perovskite CaTiO₃ with 2 K on the Ca site and 1 O vacancy in 8 formula units (minimum-energy configuration among those sampled, fully optimized, Pm symmetry, a ≤ b ≤ c in pseudocubic notation, monodomain, clamped-cell response at 0 K) was studied in DFT (LDA) (remark: the same calculation in r2SCAN+rVV10 missed its lab check; the perovskite cell's tilts and polarity may come from its cation order; the cell is polar, so this may be a frozen ferroelectric's response; r2SCAN+rVV10 overestimates undoped CaTiO3's permittivity), where its dielectric constant along a between fields of ±1 MV/cm equals 119, its ΔP_a at E = 1 MV/cm equals 10.47 μC/cm² and its energy storage density (ESD) for a field of 1 MV/cm parallel to a equals 4.65 J/cm³.

an O vacancy near the interface of amorphous SiO2 on β-Ga2O3(-201) (1.7 Å into the β-Ga2O3 from interface 1, total charge 0, reaction: the O vacancy + H2 → 2 H on its cations) was studied in r2SCAN+rVV10 (remark: one path at one site in one model; not checked against measurements), where its saddle-point energy relative to the neutral site and H₂ at infinite separation equals 2.02 eV and its formation energy of the final state from the neutral site and gas-phase H₂ equals 0.08 eV.

Within ωB97M-V/SMD//B3LYP-D4 with 12 explicit outer waters, the aqueous half-reaction [VOF₅]²⁻ + H⁺ + e⁻ ⇌ [VF₅(OH)]²⁻ (remark: the method's mean absolute error on like measurements is 0.19 V) is found to have a standard reduction potential E° versus the standard hydrogen electrode of 0.99 V.

a short-circuited Mo(110)/ZrO₂(001)/Mo(110) capacitor with a polar Pca2_1 film (N = 8 cation planes, bcc Mo electrodes strained to the film lattice, abrupt monodomain model, P from the cubic (Fm-3m) fluorite reference, top interface modified by −1/2 O and +1/2 N per outermost cation, P toward the top interface) was studied in r2SCAN+rVV10 (remark: not checked against measurements), where its out-of-plane zero-field polarization of the structure at the film center, relative to cubic fluorite equals 45.5 μC/cm², its electric displacement D at the film center equals 43.5 μC/cm², its out-of-plane strain at the film centre with respect to bulk constrained to the same in-plane lattice equals 0.2 % and its mean out-of-plane polar cation–anion off-centring in the bulk material equals 0.29 Å.

Within DFT-HSE06, a pair made of P replacing Si and P replacing Si in hafnon (HfSiO₄) (lowest-energy structure taken separately for each charge) (remark: the pair may not be bound; not checked against measurements) is found to have a ΔE_form at ε_vol = -1.5% (hydrostatic), q = -2, E_F at VBM of 177 meV, a ΔE_form at ε_vol = +1.5% (hydrostatic), q = -2, E_F at VBM of -205 meV, a change in defect formation energy at -2% biaxial strain in the (001) plane for charge state -2, with the Fermi level at the VBM of 223 meV, a change in defect formation energy at +2% biaxial strain in the (001) plane for charge state -2, with the Fermi level at the VBM of -378 meV, a ΔE_form (-1% strain, uniaxial stress ∥ [100], q = -2, E_F at VBM, most stable orientation) of 49 meV and a ΔE_form (+1% strain, uniaxial stress ∥ [100], q = -2, E_F at VBM, most stable orientation) of -90 meV.

an adsorbed niobium cluster of 4 atoms on clean monoclinic HfO₂(1̄11) (lowest-energy isomer identified, without surface reaction) was studied in rev-vdW-DF2 (remark: the same calculation in r2SCAN+rVV10 missed its lab check), where its ΔE per atom relative to bulk metal equals 2.08 eV and its fragmentation energy into adsorbed clusters of 2 and 2 atoms equals 3.07 eV.

Within transition-state theory on RPBE with PBEsol's prefactor, a single manganese adatom at the B-type step edge, with its triangular microfacet, on rhodium (111) (remark: the same calculation in r2SCAN+rVV10 missed its lab check on barriers) is found to have a hop frequency per pathway on the terrace at 25 °C of 2.3e+10 s⁻¹ and a hop frequency per pathway on the terrace at 100 °C of 5.8e+10 s⁻¹.

Within r2SCAN-D4/SMD//B3LYP-D4, the aqueous SiH(OH)₂-GeH₃ + HF + H₃O⁺ reaction (Si–Ge cleavage, SiGe cluster model) (3 additional explicit water molecules, 1 M preassociated etchant, associative pathway) (remark: this method missed its lab check; in ωB97M-V/SMD it lies below a neighboring minimum, so is no barrier from that side) is found to have a G(TS3, 2 H transfers) − ΣG(isolated reactants) at 25 °C of 42.8 kJ mol⁻¹.